Calculated properties

* orthorhombic Sr2ZrGeO6 (space group Amm2): MACE-MPA-0 (machine-learned potential) volume 13.6 Å³/atom
* MgZn4O5 (space group P3m1), P3m1 order with 20% unlike pairs: MACE-MPA-0 (machine-learned potential) volume 12.4 Å³/atom
* trigonal ordered Si1.5Ge0.5C (space group P3m1), at 15 GPa: DFT-r2SCAN volume 11.9 Å³/atom
* tetragonal TlFeGaF6 (space group P42nm): PBE+U volume 15.3 Å³/atom
* tetragonal YCuCoP2 (space group I-4m2), -1.5% uniaxial strain along [001]: CHGNet 0.3.0 (machine-learned potential) volume 14.5 Å³/atom
* monoclinic Ge2BiSb3S8 (space group Cm): rev-vdW-DF2 volume 23.6 Å³/atom
* monoclinic RuPdNi2Ge4 (space group Pm), +0.5% biaxial strain in the (001) plane: BLYP volume 16.1 Å³/atom
* tetragonal ScAsO4 (space group I41/a): MACE-MPA-0 (machine-learned potential) volume 10.8 Å³/atom